MgSnI4Br2, 2D sheet by PET-OMat-S (machine-learned potential) (remark: doubtful: the cell and its end members may not have kept one structure) -> enthalpy of mixing from the two-dimensional end members MgSnBr6 and MgSnI6 of the same structure type 2.791 meV atom⁻¹